1. hexagonal HfZrMoN3 in #186: DFT-r2SCAN lattice parameter a 3.048 Å, unit-cell edge length c 16.64 Å
2. (010) monoclinic Cu3O2F2 surface in #14, slab thickness = 12.0 Å: DFT-HSE06 average nearest-neighbour interatomic distance 1.901 Å, geometric slab thickness excluding atomic radii 10.80 Å, minimum distance between any two atoms 1.803 Å
3. Rb2In2Se3S in Pm: DFT-PBEsol atomic volume 27.4 Å3/atom
4. (010) orthorhombic Ti3Mo2Pt surface in #65, slab thickness = 13.2 Å: DFT-PBEsol E_surf 2.35 J/m^2
5. monoclinic Sr6GeN2 in #12: DFT-PBEsol frequency of the lowest Γ-point optical mode (negative values denote imaginary frequencies) 56.16 cm^-1
6. InGaSTe, neutral Te vacancy in a sheet, 36-atom cell: DFT-HSE06 calculated largest energy gap near the Fermi level 1.108 eV, calculated occupied-unoccupied gap 1.108 eV
7. (100) monoclinic SnTe5 surface in #10, slab thickness = 5.5 Å: optB86b-vdW (remark: doubtful: it includes the strain energy of another functional's geometry) E_surf 0.39 J/m^2
8. cubic HfZrRuRh in #216, neutral Hf-on-Zr antisite defect (Hf_Zr), 32-atom supercell: DFT-HSE06 N(E) within ~0.4 eV of EF 0.642 states/eV per atom
9. orthorhombic MoP2 (molybdenum diphosphide) in #36: WC N(E) within ~0.4 eV of EF 0.181 states/eV per atom
10. cubic Ag2AuIn in #225: DFT-PBEsol N(E) within ~0.4 eV of EF 0.266 states/eV per atom
11. orthorhombic MgCdSSe in #26, Sb at the Se position (Sb_Se), substitution level 1/8: DFT-r2SCAN (remark: doubtful) calculated largest energy gap near the Fermi level 0.928 eV
12. Mg2NH in Fd-3m: LDA (VWN) (remark: doubtful) direction-averaged hole mass mh (harmonic mean) 1.226 m_0
13. Mg2Au9Zn in P4/mmm, neutral Mg vacancy, 24-atom cell, from the pure elements: r²SCAN+SOC formation energy 1.77 eV
14. tetragonal V4Fe5Ga in #123: MS-PBEl magnetization M 0.24 μB per atom
15. (010) monoclinic BiAlTe3 surface in #11, slab thickness = 12.4 Å: r²SCAN+D3(BJ)-ATM E_surf 0.25 J/m^2
16. ScRh3Si7 in R-3c, Al substituting for Si (9-fold site), 1 in 28: PBEsol+DMFT largest screened d-shell local moment in the paramagnetic phase 0.035 Bohr magnetons, maximum short-time (τ = 0) d-shell moment 1.150 Bohr magnetons
17. monoclinic SrCaI4 in #10: r²SCAN+D3(BJ) calculated largest energy gap near the Fermi level 3.982 eV, calculated occupied-unoccupied gap 3.982 eV
18. (11-20) rhombohedral Y4RuCu2Zn surface in #166, slab thickness = 7.3 Å: DFT-HSE06 vacuum work function 3.31 eV
19. trigonal HfTaSSe3 in #156, neutral Ta self-interstitial (Ta_i), 24-atom supercell: r²SCAN+D3(BJ) N(E) within ~0.4 eV of EF 0.455 states/eV per atom
20. V4Mo in R-3m, (0001) surface, 17.4 Å film: DFT-r2SCAN N(E) within ~0.2 eV of EF 1.472 states/eV per atom
21. Fe3Ir in Pmmn, (100) surface, 4.0 Å film: HISS N(E) within ~0.2 eV of EF 0.278 states/eV per atom, spin polarisation of the electronic states near the Fermi level -31.52 %, maximum site-projected spin moment 3.384 Bohr magnetons
22. (11-20) hexagonal Mg4Ir2GeSi surface in #187, slab thickness = 10.5 Å: DFT (LDA) N(E) within ~0.2 eV of EF 0.443 states/eV per atom
23. (100) tetragonal Sr2MgIn2 surface in #127, slab thickness = 15.8 Å: DFT-HSE06 (remark: doubtful: it includes the strain energy of another functional's geometry) E_surf 0.62 J/m^2
24. ZrAu3 in Pmmn, (100) surface, 9.6 Å film: HISS+SOC (remark: doubtful: it includes the strain energy of another functional's geometry) E_surf 1.53 J/m^2
25. monoclinic SrCu12 in #12, neutral Cu self-interstitial (Cu_i), copper-rich, 26 atoms/cell: SevenNet-0 (machine-learned potential) formation energy 1.24 eV
26. (10-10) hexagonal Nb2RhAl3 surface in #194, slab thickness = 13.5 Å: DFT-PBEsol vacuum work function 3.96 eV
27. (110) tetragonal TaPd5Zn4 surface in #123, slab thickness = 6.0 Å: DFT-HSE06 vacuum work function 4.31 eV
28. triclinic Zn3CdGe4N8 in #1: vdW-DF-C09 direction-averaged hole mass mh (harmonic mean) 0.535 m_0
29. orthorhombic Ti3GaC in #63: TM (remark: doubtful: it includes the strain energy of another functional's geometry) formation energy -0.76 eV atom⁻¹
30. (10-11) trigonal PtAg2 surface in #164, slab thickness = 11.4 Å: DFT (LDA) (remark: doubtful: it includes the strain energy of another functional's geometry) E_surf 1.95 J/m^2
31. orthorhombic Sr2Pd2Ga in #43: DFT-PBEsol formation energy -0.67 eV atom⁻¹
32. TaNbW2 in F-43m, Pb substituting for Nb, 1 in 8: DFT-PBEsol (remark: doubtful) N(E) within ~0.4 eV of EF 0.681 states/eV per atom